We ran r²SCAN+rVV10 on Sb incorporated on the Si sublattice (4-fold site) in Si3Se2O4 [C2] (1 of 9 replaced) (remark: doubtful: it includes the strain energy of another functional's geometry) and found that its ΔE_sub is 3.05 eV.